At the transition-state theory on HSE06-D3(BJ)//r2SCAN+rVV10 level, the reaction Ru(tmm)(CO)3 → Ru(tmm)(CO)2* + CO (Ru(tmm)(CO)3 = tricarbonyl(trimethylenemethane)ruthenium) at a full inhibitor layer of acetic acid (bound by AcOH + OH* → C2H3O2* + H2O; 6.7 per nm²), less one molecule per cell, on a-HfO$_2$ with a surface OH coverage of 6.7 per nm² (1.19 nm² cell, gas at 10 Pa) (remark: not checked against measurements; a surface atom is drawn up, over an unknown barrier; from a constrained structure, not a true saddle; one patch of a glass that a learned potential made; the final products' energy is unknown; with estimated vibrations) shows a lg(r$_{net}$ / s⁻¹) per site, competing pathways excluded, T = 150 °C of -55.3, a lg(r$_{net}$ / s⁻¹) per site, competing pathways excluded, T = 250 °C of -44.9 and a lg(r$_{net}$ / s⁻¹) per site, competing pathways excluded, T = 350 °C of -37.7.
At the HSE06 ΔSCF on r2SCAN geometries level, an In atom (with a share of the trapped electrons; neighbours O at 2.10, 2.10, 2.14, 2.29 and 2.32 Å; nearest metal Ga at 2.99 Å; 2.0 Å from the defect) at an O vacancy (charge 0; the missing O was bonded to 3 In and 1 Zn; nearest metals In at 1.4 Å, In at 2.0 Å, In at 2.7 Å, Zn at 2.7 Å and Ga at 3.1 Å) in melt-quenched amorphous InGaZnO$_4$ (quench rate 3 K/ps) (remark: not checked against measurements; a learned potential made the glass; it may ionize in a larger cell) shows an E$_B$(In 3d) − ⟨E$_B$(In 3d, defect-free film)⟩ of -0.85 eV.